{"formula": "Al2C3Hf5", "sg": "R-3m, #166", "xc": "SevenNet-l3i5 (machine-learned potential)", "wavenumber of the lowest-lying optical phonon at the Brillouin zone centre (negative if imaginary) [1/cm]": 37.69}
{"formula": "rutile NbO2", "sg": "P42/mnm", "xc": "DFT-LDA", "density of states N(E) averaged over approximately EF ± 0.2 eV [states/eV per atom]": 0.491}
{"formula": "MnN2O6", "sg": "Pa-3", "case": "+2% uniaxial strain along [111]", "xc": "GGA-PBEsol", "directionally averaged hole effective mass (harmonic mean) [m0]": 3.637, "largest on-site spin moment [Bohr magnetons]": 4.493, "strain energy [meV/atom]": 0.483, "uniaxial stress (tension positive) [GPa]": 0.871}
{"formula": "Ba2O6PbSn", "sg": "P4/mmm, #123", "xc": "MACE-MPA-0 (machine-learned potential)", "elastic tensor component C44 [GPa]": 59.01}